First-principles data

| Compound | Symmetry | Theory | Main component Vzz of the EFG tensor at Ge [×10²¹ V/m²] | Ge quadrupolar asymmetry parameter ηQ | Modulus of the germanium nuclear quadrupole coupling e²Qq/h [MHz] | Highest-frequency Ge NQR line [MHz] |
|---|---|---|---|---|---|---|
| orthorhombic SrLaGaGe | #38 | r²SCAN | -6.26 | 0.34 | 29.7 | 4.90 |